Calculated properties

Calculations on Ba3Sc2O7 (I4/mmm) with DFT-r2SCAN yield a mean Bader charge (Ba) of 1.56 e, a mean Bader charge (Sc) of 2.06 e and a mean Bader charge (O) of -1.26 e.
With DFT-r2SCAN, we obtain for K3Yb(BO3)2 (Pnnm) a nearest neighbours (B–O) of 1.38 Å, a nearest neighbours (Yb–O) of 2.23 Å and a nearest neighbours (K–O) of 2.72 Å.
Calculations on ScZr9O20 (P1) with DFT-HSE06 yield a calculated band gap of 0.11 eV.
Calculations on WCr2Si6 (C222) with DFT-r2SCAN yield a bulk modulus of 220 GPa.